Relaxed structures from a DFT study of interstitial O near the interface of SiO2 on the polar faces of GaN

They can include metastable forms and reference structures, such as a clean host or a free molecule. Learned potentials proposed many of the starting structures, and made any amorphous part.

A periodic cell (Ga79H6N75O74Si33, charge -2), relaxed in HSE06:
267
Lattice="11.4786 0 0 -0.4415 11.4701 0 0.483 -0.349 25.1699" pbc="T T T"
N 2.301 8.865 0.439
N 8.46 7.224 0.501
N 4.595 11.13 0.6
N 9.382 4.202 0.692
N 6.249 4.897 0.741
N 3.225 5.748 0.713
N 0.119 6.493 0.717
N 5.412 8.028 0.686
N 1.013 3.488 0.847
N 10.712 9.581 0.821
N 7.72 10.369 0.834
N 1.889 0.476 0.852
N 10.313 1.208 0.9
N 7.197 1.943 0.89
N 4.11 2.741 0.964
Ga 4.075 9.366 1.226
Ga 8.015 5.45 1.27
Ga 1.881 7.075 1.274
Ga 10.257 7.753 1.26
Ga 7.2 8.564 1.327
Ga 1.029 10.105 1.331
Ga 6.758 0.132 1.388
Ga 3.722 0.902 1.358
Ga 8.975 2.451 1.439
Ga 2.764 4.013 1.45
Ga 11.123 4.754 1.372
Ga 4.997 6.218 1.377
Ga 0.563 1.725 1.502
Ga 5.88 3.202 1.529
Ga 9.455 10.906 1.489
N 8.062 5.509 3.247
N 1.901 7.058 3.24
N 10.254 7.789 3.233
N 4.095 9.332 3.209
N 6.752 0.139 3.333
N 3.685 0.908 3.322
N 11.148 4.738 3.315
N 4.984 6.269 3.307
N 7.191 8.549 3.265
N 1.029 10.084 3.277
N 0.585 1.699 3.408
N 8.952 2.457 3.377
N 5.871 3.207 3.431
N 2.767 3.995 3.373
N 9.419 10.861 3.4
Ga 0.123 6.536 3.913
Ga 8.51 7.275 3.939
Ga 5.416 8.062 3.928
Ga 2.355 8.822 3.936
Ga 10.743 9.555 3.947
Ga 1.916 0.4 3.962
Ga 10.29 1.188 4.02
Ga 7.195 1.916 4.017
Ga 4.088 2.696 4.013
Ga 0.998 3.491 4.015
Ga 9.38 4.255 3.977
Ga 6.316 5.013 3.986
Ga 3.215 5.788 3.969
Ga 7.635 10.33 3.966
Ga 4.546 11.094 3.966
N 1.907 0.41 5.893
N 10.291 1.179 5.942
N 7.184 1.928 5.938
N 4.087 2.707 5.947
N 0.995 3.477 5.934
N 9.384 4.253 5.913
N 6.306 5.015 5.916
N 3.225 5.78 5.903
N 0.133 6.532 5.863
N 8.511 7.286 5.881
N 5.43 8.055 5.88
N 2.367 8.821 5.878
N 10.757 9.57 5.88
N 7.631 10.334 5.897
N 4.55 11.098 5.911
Ga 1.893 7.046 6.546
Ga 10.28 7.797 6.539
Ga 1.045 10.099 6.537
Ga 9.409 10.837 6.527
Ga 6.761 0.139 6.579
Ga 3.661 0.904 6.565
Ga 0.59 1.678 6.579
Ga 8.953 2.457 6.558
Ga 5.87 3.229 6.568
Ga 2.753 4.004 6.57
Ga 11.156 4.758 6.57
Ga 8.059 5.515 6.593
Ga 4.988 6.283 6.591
Ga 7.192 8.558 6.568
Ga 4.126 9.317 6.585
N 9.419 10.825 8.437
N 6.77 0.149 8.513
N 3.666 0.914 8.5
N 0.598 1.662 8.515
N 8.942 2.448 8.469
N 5.862 3.238 8.499
N 2.723 4.013 8.491
N 11.155 4.751 8.502
N 8.04 5.5 8.527
N 4.989 6.273 8.537
N 1.894 7.048 8.473
N 10.271 7.814 8.463
N 7.198 8.564 8.499
N 4.153 9.316 8.536
N 1.087 10.12 8.462
Ga 10.265 1.142 9.078
Ga 7.182 1.953 9.147
Ga 4.066 2.741 9.062
Ga 9.385 4.221 9.146
Ga 0.117 6.559 9.137
Ga 2.356 8.809 9.143
Ga 10.795 9.606 9.088
Ga 4.563 11.132 9.143
Ga 1.923 0.409 9.222
Ga 0.974 3.453 9.198
Ga 3.208 5.78 9.195
Ga 8.507 7.29 9.179
Ga 7.681 10.336 9.19
Ga 6.279 4.995 9.257
Ga 5.491 8.024 9.251
N 10.216 1.1 10.945
N 4.012 2.78 10.935
N 0.095 6.595 11.041
N 10.979 9.637 10.962
N 7.137 1.97 11.083
N 9.371 4.176 11.055
N 3.192 5.772 11.107
N 8.493 7.232 11.083
N 2.431 8.797 11.073
N 7.716 10.388 11.093
N 4.55 11.15 11.124
N 0.903 3.401 11.161
N 5.521 8.024 11.223
N 1.975 0.444 11.255
N 6.235 4.964 11.266
Ga 4.198 9.312 11.485
Ga 6.824 0.158 11.702
Ga 3.768 1.069 11.722
Ga 0.415 1.534 11.719
Ga 8.954 2.381 11.678
Ga 5.737 3.135 11.718
Ga 11.111 4.801 11.675
Ga 8.075 5.463 11.74
Ga 10.257 7.927 11.665
Ga 2.694 3.994 11.77
Ga 1.859 7.025 11.814
Ga 1.166 10.064 11.826
Ga 9.591 10.7 11.83
Ga 4.915 6.292 11.944
Ga 7.522 8.675 12.068
O 9.352 9.036 12.852
O 11.074 0.386 13.235
O 4.815 2.114 13.213
H 2.672 3.937 13.297
H 1.74 7.001 13.336
O 11.063 5.282 13.419
O 6.692 0.181 13.486
O 9.082 2.073 13.466
O 8.38 5.34 13.512
O 1.514 9.777 13.596
O 6.813 9.097 13.713
O 4.719 6.293 13.786
Si 9.885 0.929 14.26
Si 9.758 5.351 14.327
Si 6.961 10.542 14.403
O 8.489 11.136 14.685
Si 4.864 2.495 14.805
O 6.044 3.627 14.912
O 3.204 8.112 14.922
Si 2.384 9.503 14.898
O 3.518 10.673 14.96
Si 3.892 6.665 15.112
O 3.405 3.02 15.269
O 9.75 6.689 15.287
O 9.823 4.119 15.367
O 2.704 5.56 15.384
O 10.593 1.589 15.569
O 5.218 1.302 15.821
O 0.855 3.556 15.81
O 6.087 10.498 15.788
Si 2.384 4.077 15.935
O 7.423 5.748 16.048
Si 4.644 11.173 16.008
Si 10.805 3.103 16.106
Si 6.785 4.246 16.212
O 1.511 9.549 16.255
Si 8.612 6.831 16.406
O 4.774 6.748 16.526
O 8.255 8.413 16.631
O 7.807 3.168 16.843
O 10.503 9.851 16.876
O 5.615 4.421 17.328
O 2.637 4.085 17.516
Si 0.506 9.57 17.48
Si 9.025 9.57 17.472
O 4.118 10.811 17.499
O 10.303 3.135 17.674
O 8.116 10.892 17.71
Si 5.265 5.917 17.841
O 9.134 6.373 17.879
Si 8.745 3.096 18.164
O 0.551 8.154 18.299
O 0.936 10.769 18.51
O 6.598 6.409 18.682
Si 2.754 4.841 18.909
O 4.061 5.802 18.92
Si 4.823 -0.229 19.027
Si 7.968 0.2 19.018
O 8.454 1.73 18.962
O 9.371 9.109 19
Si 8.121 5.92 19.057
O 6.384 0.113 19.153
O 8.307 4.309 19.165
O 1.456 5.767 19.186
O 4.007 1.141 19.323
Si 0.98 7.257 19.578
Si 1.175 -0.174 20.031
O 2.891 3.632 19.96
O 3.956 10.006 20.011
O 1.645 1.356 20.284
Si 3.114 2.079 20.297
O 2.24 7.982 20.279
Si 9.43 10.037 20.329
O 8.111 10.954 20.358
O 10.661 11.081 20.407
O 8.58 6.595 20.451
O 11.216 7.065 20.622
Si 2.816 9.332 20.95
O 1.609 10.401 21.049
Si 9.764 7.319 21.276
O 9.532 8.911 21.465
O 3.928 2.188 21.687
O 5.352 0.049 22.341
O 3.225 8.925 22.474
Si 4.823 1.48 22.809
O 9.645 6.739 22.811
O 5.731 8.966 23.408
O 4.933 4.501 23.495
O 11.063 4.606 23.536
O 1.12 7.653 23.526
O 9.803 2.245 23.604
O 6.03 2.255 23.567
O 8.364 4.406 23.628
O 2.34 5.057 23.558
O 1.128 1.188 23.736
O 6.978 6.578 23.656
O 7.789 -0.243 23.8
O 4.28 6.925 23.807
O 8.33 8.649 23.812
Si 2.287 8.704 23.798
Ga 5.604 10.705 23.784
O 9.909 10.667 23.825
Ga 0.772 5.901 23.936
Si 8.531 7.065 23.935
O 1.648 10.206 23.88
O 3.702 1.03 23.958
Si 9.797 3.78 24.044
Ga 6.605 4.014 23.969
Ga 10.861 0.904 24.105
Si 3.786 5.397 24.093
Si 5.74 7.569 24.092
Si 8.447 10.178 24.241
Si 2.315 0.281 24.271
H 7.65 1.56 25.037
H 1.509 3.087 24.997
H 11.146 9.351 24.977
H 4.67 2.413 25.12

A periodic cell (Ga79H6N75O74Si33, charge -2), relaxed in HSE06:
267
Lattice="11.4786 0 0 -0.4415 11.4701 0 0.483 -0.349 25.1699" pbc="T T T"
N 2.244 8.874 0.42
N 8.413 7.239 0.483
N 4.537 11.129 0.588
N 9.318 4.212 0.679
N 6.195 4.905 0.729
N 3.172 5.756 0.695
N 0.061 6.502 0.697
N 5.364 8.027 0.667
N 1.82 0.475 0.839
N 0.951 3.494 0.833
N 10.649 9.588 0.805
N 7.658 10.367 0.806
N 10.247 1.22 0.892
N 7.129 1.948 0.884
N 4.048 2.75 0.959
Ga 10.197 7.759 1.245
Ga 4.019 9.363 1.209
Ga 3.657 0.906 1.336
Ga 7.955 5.466 1.257
Ga 1.823 7.079 1.253
Ga 7.143 8.566 1.312
Ga 0.964 10.107 1.316
Ga 6.699 0.133 1.374
Ga 8.906 2.462 1.426
Ga 2.701 4.022 1.435
Ga 11.06 4.761 1.352
Ga 4.941 6.224 1.367
Ga 0.5 1.73 1.488
Ga 5.817 3.212 1.524
Ga 9.387 10.912 1.471
N 7.979 5.52 3.236
N 1.826 7.056 3.22
N 10.172 7.791 3.216
N 4.019 9.331 3.194
N 6.671 0.142 3.32
N 3.607 0.912 3.303
N 11.068 4.741 3.295
N 4.912 6.273 3.298
N 7.112 8.553 3.25
N 0.947 10.085 3.26
N 0.508 1.703 3.394
N 8.867 2.468 3.364
N 5.791 3.218 3.427
N 2.692 3.998 3.358
N 9.331 10.867 3.384
Ga 1.84 0.401 3.943
Ga 0.044 6.539 3.89
Ga 8.425 7.283 3.932
Ga 5.339 8.064 3.925
Ga 2.275 8.822 3.913
Ga 10.657 9.558 3.924
Ga 10.206 1.198 3.993
Ga 7.108 1.921 4.005
Ga 4.008 2.696 4.004
Ga 0.922 3.498 3.994
Ga 9.296 4.268 3.96
Ga 6.239 5.021 3.993
Ga 3.144 5.789 3.956
Ga 7.545 10.33 3.956
Ga 4.462 11.096 3.951
N 0.037 6.531 5.837
N 1.813 0.403 5.873
N 10.189 1.196 5.915
N 7.076 1.931 5.928
N 3.995 2.7 5.942
N 0.911 3.481 5.912
N 9.28 4.274 5.897
N 6.215 5.022 5.931
N 3.147 5.773 5.889
N 8.404 7.297 5.877
N 5.337 8.057 5.88
N 2.266 8.817 5.851
N 10.643 9.569 5.854
N 7.515 10.329 5.89
N 4.445 11.099 5.898
Ga 0.501 1.681 6.538
Ga 8.842 2.479 6.521
Ga 11.061 4.754 6.542
Ga 1.803 7.034 6.512
Ga 10.178 7.79 6.516
Ga 0.934 10.089 6.504
Ga 9.295 10.851 6.478
Ga 6.648 0.143 6.568
Ga 3.56 0.9 6.569
Ga 5.768 3.236 6.577
Ga 2.669 4.002 6.563
Ga 7.964 5.537 6.612
Ga 4.894 6.292 6.61
Ga 7.087 8.556 6.595
Ga 4.019 9.315 6.567
N 8.806 2.488 8.429
N 1.802 7.011 8.421
N 10.16 7.791 8.438
N 0.925 10.085 8.421
N 9.269 10.865 8.383
N 6.633 0.155 8.508
N 3.539 0.896 8.512
N 0.498 1.657 8.47
N 5.749 3.253 8.515
N 2.638 3.998 8.485
N 11.052 4.726 8.467
N 4.011 9.31 8.507
N 7.944 5.546 8.56
N 4.891 6.295 8.565
N 7.074 8.56 8.554
Ga 10.148 1.198 8.966
Ga 10.617 9.599 9.021
Ga 7.066 1.959 9.141
Ga 3.961 2.726 9.09
Ga 9.28 4.244 9.133
Ga 0.037 6.534 9.089
Ga 2.209 8.781 9.108
Ga 7.548 10.359 9.146
Ga 1.771 0.346 9.191
Ga 0.887 3.444 9.164
Ga 3.108 5.768 9.206
Ga 4.43 11.091 9.153
Ga 6.187 5.016 9.283
Ga 8.436 7.322 9.253
Ga 5.311 8.068 9.297
N 10.103 1.248 10.834
N 10.6 9.678 10.88
N 3.917 2.722 10.988
N 9.266 4.227 11.044
N 0.03 6.521 10.966
N 2.188 8.732 10.976
N 7.04 1.963 11.076
N 0.837 3.376 11.124
N 3.12 5.726 11.111
N 7.582 10.404 11.082
N 4.405 11.107 11.12
N 1.779 0.311 11.219
N 8.46 7.347 11.229
N 6.179 4.992 11.289
N 5.29 8.117 11.308
Ga 3.552 0.959 11.55
Ga 9.406 10.957 11.518
Ga 0.341 1.537 11.637
Ga 11.042 4.774 11.628
Ga 6.647 0.173 11.702
Ga 8.831 2.453 11.66
Ga 10.342 7.919 11.739
Ga 5.657 3.142 11.765
Ga 2.607 3.972 11.799
Ga 8.016 5.516 11.82
Ga 3.791 9.362 11.778
Ga 1.719 7.014 11.855
Ga 7.135 8.65 11.885
Ga 0.858 9.828 11.942
Ga 4.804 6.282 11.958
O -0.018 8.591 13.032
O 10.988 0.375 13.076
O 5.054 2.223 13.293
H 2.59 3.832 13.329
H 2.022 6.861 13.349
O 2.572 9.762 13.308
O 9.045 2.094 13.435
O 11.126 5.227 13.376
O 6.654 -0.077 13.469
O 8.457 5.328 13.559
O 7.361 9.009 13.666
O 4.856 6.308 13.804
Si 9.913 0.973 14.19
Si 9.863 5.356 14.333
Si 7.13 10.44 14.373
O 8.573 11.175 14.669
Si 5.12 2.515 14.876
Si 2.746 9.495 14.915
O 6.246 3.687 15.036
Si 4.1 6.608 15.187
O 3.478 8.096 15.174
O 9.873 6.71 15.273
O 3.688 10.742 15.284
O 10.736 1.622 15.431
O 3.64 2.966 15.37
O 9.996 4.152 15.404
O 2.901 5.515 15.412
O 1.058 3.508 15.781
O 6.291 10.351 15.771
O 5.584 1.306 15.851
Si 2.583 4.03 15.959
O 1.485 9.551 15.951
Si 10.995 3.097 16.064
Si 4.96 11.194 16.132
O 7.631 5.718 16.168
Si 7.009 4.215 16.343
Si 8.794 6.844 16.448
O 5.031 6.617 16.561
O 8.393 8.42 16.661
O 8.045 3.115 16.912
O 10.596 9.902 16.908
Si 0.654 9.582 17.328
O 2.795 4.082 17.545
O 5.876 4.348 17.506
Si 9.134 9.577 17.527
O 10.555 3.077 17.649
O 4.566 10.867 17.662
O 8.21 10.889 17.818
Si 5.493 5.862 17.927
O 9.362 6.425 17.916
Si 9.02 3.079 18.206
O 0.731 8.188 18.202
O 1.191 10.771 18.335
O 6.817 6.392 18.755
Si 2.919 4.876 18.915
O 4.248 5.809 18.959
O 9.48 9.066 19.034
O 8.767 1.738 19.056
O 1.634 5.829 19.143
Si 8.359 5.93 19.088
Si 5.098 -0.161 19.195
Si 8.192 0.241 19.159
O 8.607 4.325 19.177
O 6.623 0.272 19.436
O 4.203 1.175 19.409
Si 1.14 7.316 19.518
Si 1.376 -0.147 19.845
O 3.036 3.686 19.984
O 1.754 1.411 20.081
O 4.199 10.026 20.102
O 2.387 8.068 20.217
O 10.875 11.053 20.221
Si 3.213 2.119 20.28
Si 9.648 10.019 20.334
O 8.78 6.61 20.489
O 8.356 10.959 20.466
O 11.395 7.089 20.593
Si 2.965 9.389 20.942
O 1.807 10.513 20.934
Si 9.963 7.338 21.307
O 9.807 8.936 21.502
O 3.87 2.203 21.749
O 5.311 0.064 22.356
O 3.225 8.96 22.494
Si 4.781 1.487 22.844
O 9.735 6.77 22.848
O 5.728 8.969 23.395
O 4.896 4.504 23.481
O 11.041 4.578 23.535
O 2.301 5.073 23.537
O 1.098 7.653 23.489
O 5.989 2.26 23.601
O 9.735 2.251 23.594
O 8.326 4.428 23.603
O 6.979 6.598 23.626
O 1.079 1.207 23.726
O 8.333 8.666 23.746
O 7.744 -0.23 23.786
O 4.265 6.925 23.782
Si 2.243 8.722 23.779
O 1.579 10.215 23.844
Ga 5.562 10.701 23.785
O 9.868 10.69 23.817
Ga 0.727 5.905 23.918
Si 8.536 7.085 23.904
O 3.659 1.017 23.983
Si 9.749 3.786 24.031
Ga 6.569 4.027 23.962
Ga 10.81 0.925 24.098
Si 3.749 5.405 24.073
Si 5.723 7.568 24.07
Si 8.404 10.189 24.213
Si 2.255 0.284 24.259
H 7.575 1.568 25.031
H 1.447 3.091 24.982
H 11.08 9.36 24.961
H 4.619 2.432 25.118

A periodic cell (Ga79H6N75O74Si33, charge +2), relaxed in HSE06:
267
Lattice="11.4786 0 0 -0.4415 11.4701 0 0.483 -0.349 25.1699" pbc="T T T"
N 8.448 7.204 0.523
N 2.294 8.848 0.454
N 4.583 11.111 0.611
N 9.37 4.185 0.71
N 3.213 5.734 0.724
N 0.108 6.481 0.727
N 5.4 8.012 0.697
N 6.235 4.883 0.754
N 10.7 9.563 0.841
N 1.881 0.458 0.862
N 10.302 1.189 0.919
N 7.183 1.927 0.906
N 1 3.47 0.855
N 7.711 10.35 0.862
N 4.097 2.722 0.974
Ga 10.243 7.734 1.248
Ga 4.063 9.348 1.214
Ga 3.711 0.883 1.341
Ga 8 5.432 1.256
Ga 1.871 7.062 1.257
Ga 7.185 8.546 1.32
Ga 1.019 10.088 1.315
Ga 6.746 0.113 1.374
Ga 8.964 2.433 1.427
Ga 2.753 3.998 1.431
Ga 11.112 4.739 1.354
Ga 4.986 6.205 1.367
Ga 0.554 1.706 1.49
Ga 5.866 3.188 1.52
Ga 9.445 10.89 1.492
N 4.078 9.319 3.228
N 6.736 0.123 3.346
N 3.667 0.893 3.336
N 11.135 4.725 3.322
N 8.044 5.498 3.256
N 4.972 6.261 3.318
N 1.887 7.049 3.252
N 10.239 7.777 3.253
N 7.174 8.537 3.282
N 1.009 10.069 3.293
N 0.573 1.682 3.421
N 8.936 2.443 3.389
N 5.853 3.195 3.44
N 2.755 3.983 3.373
N 9.405 10.847 3.428
Ga 1.901 0.381 3.941
Ga 9.361 4.246 3.943
Ga 3.202 5.776 3.935
Ga 0.112 6.521 3.882
Ga 8.489 7.261 3.914
Ga 5.4 8.052 3.911
Ga 2.338 8.814 3.917
Ga 10.728 9.54 3.933
Ga 7.616 10.317 3.946
Ga 4.53 11.081 3.946
Ga 10.276 1.181 3.995
Ga 7.175 1.903 3.988
Ga 4.07 2.683 3.984
Ga 0.989 3.479 3.981
Ga 6.301 5 3.961
N 1.885 0.381 5.915
N 7.158 1.917 5.935
N 4.064 2.696 5.949
N 0.989 3.464 5.926
N 9.359 4.254 5.908
N 6.289 5.005 5.921
N 3.212 5.771 5.896
N 0.122 6.517 5.874
N 8.486 7.276 5.89
N 5.413 8.054 5.904
N 2.341 8.824 5.902
N 10.728 9.556 5.919
N 7.612 10.325 5.917
N 4.529 11.089 5.93
N 10.274 1.179 5.956
Ga 6.738 0.135 6.539
Ga 3.641 0.899 6.529
Ga 0.585 1.674 6.527
Ga 8.92 2.463 6.499
Ga 5.846 3.219 6.524
Ga 2.743 4.001 6.53
Ga 11.137 4.729 6.506
Ga 4.969 6.272 6.547
Ga 1.892 7.038 6.501
Ga 10.253 7.762 6.483
Ga 7.179 8.548 6.544
Ga 1.014 10.083 6.523
Ga 9.383 10.846 6.481
Ga 8.035 5.511 6.563
Ga 4.102 9.311 6.56
N 8.9 2.466 8.437
N 6.748 0.145 8.518
N 3.628 0.905 8.502
N 0.604 1.661 8.506
N 5.836 3.229 8.485
N 2.718 4.022 8.484
N 11.135 4.706 8.468
N 8.015 5.513 8.546
N 4.973 6.273 8.525
N 1.907 7.055 8.454
N 10.245 7.76 8.468
N 7.203 8.561 8.536
N 9.396 10.852 8.46
N 4.112 9.314 8.571
N 0.994 10.09 8.563
Ga 10.684 9.538 8.935
Ga 10.258 1.214 8.965
Ga 4.046 2.737 9.03
Ga 0.147 6.501 9.001
Ga 7.153 1.957 9.099
Ga 0.988 3.452 9.132
Ga 9.357 4.226 9.086
Ga 2.317 8.8 9.139
Ga 7.65 10.352 9.123
Ga 4.533 11.143 9.095
Ga 1.901 0.399 9.183
Ga 6.246 4.983 9.202
Ga 3.204 5.78 9.167
Ga 8.499 7.272 9.183
Ga 5.465 8.014 9.168
N 10.235 1.363 10.848
N 4 2.789 10.92
N 0.221 6.452 10.88
N 9.345 4.253 11.036
N 7.118 1.971 11.067
N 3.213 5.798 11.104
N 2.385 8.825 11.128
N 10.436 9.746 11.09
N 7.75 10.382 11.1
N 4.522 11.161 11.097
N 0.958 3.387 11.171
N 6.184 4.959 11.23
N 8.491 7.24 11.192
N 5.526 8.037 11.203
N 1.959 0.434 11.313
Ga 4.205 9.325 11.409
Ga 11.147 4.702 11.56
Ga 6.757 0.196 11.703
Ga 3.804 1.116 11.741
Ga 0.449 1.591 11.696
Ga 8.88 2.512 11.658
Ga 5.717 3.142 11.708
Ga 9.326 11.268 11.721
Ga 2.74 4.017 11.778
Ga 7.954 5.421 11.758
Ga 1.874 6.996 11.809
Ga 10.257 7.127 11.835
Ga 7.284 8.616 11.901
Ga 4.902 6.273 11.963
O 10.593 9.047 12.097
Ga 1.581 10.209 12.136
O 10.953 0.36 13.141
O 10.671 5.802 13.119
O 4.89 2.042 13.192
H 2.74 3.926 13.304
H 1.598 7.008 13.314
O 8.928 1.919 13.383
O 6.21 11.246 13.415
O 8.185 5.22 13.531
O 7.422 8.914 13.68
O 4.795 6.377 13.778
O 1.448 9.775 13.819
Si 9.83 0.918 14.271
Si 9.567 5.44 14.3
Si 7.085 10.328 14.405
O 8.518 11.093 14.701
Si 4.952 2.399 14.82
O 6.063 3.591 14.901
O 3.147 8.014 14.944
O 10.065 4.127 15.04
O 3.582 10.572 15.004
Si 3.942 6.616 15.135
Si 2.422 9.44 15.076
O 3.487 2.868 15.307
O 2.828 5.428 15.286
O 9.616 6.742 15.252
O 10.608 1.624 15.475
O 5.427 1.16 15.718
O 0.965 3.482 15.701
O 6.136 10.23 15.714
Si 2.489 3.986 15.937
Si 10.899 3.137 16.003
O 7.407 5.753 16.03
Si 4.766 11.05 16.015
Si 6.789 4.241 16.209
O 1.568 9.512 16.41
O 4.805 6.71 16.533
Si 8.539 6.873 16.455
O 7.903 3.212 16.747
O 8.22 8.451 16.669
O 10.508 9.809 16.872
O 5.632 4.385 17.329
O 10.355 3.254 17.527
O 2.647 4.094 17.509
Si 9.034 9.586 17.521
O 4.264 10.778 17.514
Si 0.479 9.546 17.581
O 8.11 10.902 17.706
Si 5.285 5.881 17.874
O 9.14 6.386 17.869
Si 8.816 3.125 18.098
O 0.512 8.124 18.362
O 0.872 10.772 18.568
O 6.628 6.378 18.676
O 8.577 1.743 18.867
Si 2.758 4.827 18.93
O 4.075 5.78 18.926
Si 8.012 0.242 19.027
O 9.403 9.149 19.036
Si 4.883 -0.223 19.062
O 8.36 4.301 19.117
Si 8.155 5.91 19.075
O 6.426 0.217 19.179
O 1.469 5.758 19.206
O 3.994 1.108 19.309
Si 0.999 7.243 19.636
O 2.906 3.606 19.946
O 4.022 9.995 20.019
Si 1.183 -0.171 20.102
O 1.648 1.361 20.318
Si 3.127 2.058 20.308
O 2.277 7.988 20.277
Si 9.444 10.052 20.392
O 8.146 11.001 20.366
O 8.619 6.574 20.458
O 10.687 11.069 20.531
O 11.247 7.059 20.692
Si 2.868 9.329 20.96
O 1.676 10.412 21.065
Si 9.781 7.309 21.316
O 9.501 8.893 21.496
O 3.954 2.18 21.684
O 5.355 0.04 22.34
O 3.245 8.914 22.489
Si 4.827 1.468 22.819
O 9.648 6.719 22.841
O 5.731 8.947 23.416
O 4.924 4.484 23.503
O 1.123 7.633 23.533
O 6.026 2.237 23.598
O 9.77 2.219 23.637
O 11.062 4.574 23.559
O 2.328 5.03 23.573
O 8.36 4.409 23.655
O 6.966 6.552 23.67
O 7.783 -0.259 23.836
O 1.116 1.173 23.757
O 4.265 6.911 23.821
O 8.314 8.621 23.847
Si 2.288 8.686 23.794
Ga 5.601 10.686 23.773
Ga 0.763 5.883 23.925
Si 8.518 7.036 23.95
O 1.641 10.183 23.896
O 9.905 10.637 23.855
O 3.698 1.01 23.962
Ga 6.598 4.001 23.961
Ga 10.848 0.881 24.101
Si 9.787 3.759 24.052
Si 3.775 5.379 24.091
Si 5.73 7.549 24.093
Si 2.309 0.262 24.268
Si 8.439 10.153 24.26
H 1.494 3.067 25.003
H 11.127 9.339 24.995
H 7.635 1.546 25.051
H 4.666 2.394 25.129
